Calculated properties

With GFN1-xTB (tight binding), we obtain for CN4Ti4V in R3m a bulk modulus of 239 GPa.